Nb2MnFe in P4/mmm, cell parameters taken from V2MnFe by LDA => net magnetization 0.00 μB/atom